Simulation summary

PBEsol ΔSCF on r²SCAN+rVV10 geometries run on bare Co(0001), surface Co atom (bonded to 9 Co, and to Ti of the adsorbate; 0.1 Å below the adsorbate-free surface's top heavy atom) beside the adsorbed product of the step TiCl4 → TiCl3* + Cl*, coverage 1.19 per nm² (remark: its lab check passed, but had no case like this; its calibration, in a metal, may not carry over; the product may have lower forms; about the mean of a spin-split line) finished: core-level Co 2p3/2 binding energy (from the Fermi level, calibrated to one measured line) = 778.54 eV